First-principles data

Q: What does r²SCAN give for BiSb [P4/mmm] (starting from the Pm structure)?
A: The volume is 32.1 Å³/atom.

Q: What does PET-OMat-S (machine-learned potential) give for Zr3Si3N8 [R3] (remark: without LO-TO splitting)?
A: The highest zone-center phonon frequency is 888 cm-1.

Task: estimate the GGA-PBE result for ordered RuGe0.5Si0.5 [P21] (ε_[010] = -1.6%, uniaxial).
Answer: longest distance from Ru to its first shell of neighbours 2.980 Å and mean transverse strain 0.594 %

Q: What does GGA-PBEsol give for Mn2NiZn [P4/mmm] (ε_[100] = +1%, uniaxial)?
A: The volume is 12.3 Å³/atom.

Q: What does GGA-PBEsol give for a two-dimensional structure of GeZrBi2Br2?
A: The formation energy is -0.41 eV/atom.

Q: What does LDA give for InGaAsSb [Pmm2] (-1.2% uniaxial strain along [100])?
A: The volume is 27.8 Å³/atom.

Task: estimate the r²SCAN result for HfNbGe2O8 [I-4m2] (remark: doubtful).
Answer: density of states within about 0.4 eV of the Fermi level 0.272 states/eV per atom

Q: What does r²SCAN give for Ga4SnSiO10 [Amm2]?
A: The hole mass (harmonic mean over directions) is 2.510 m_e.